First-principles data

Formula, Theory, Closest Al separation at the diffusion saddle point (lowest-barrier hop) [Å], "Δz from the clean surface's topmost atom, at the saddle point of the hop with the lowest activation energy [Å]", Bader charge at the transition state for the most favourable hop [e], Magnitude of the adatom's Hirshfeld magnetic moment (spin only) at the easiest hop's transition state [Bohr magnetons]
F_1 on clean RuAl(110), rev-vdW-DF2, 1.80, 1.54, -0.87, 0.00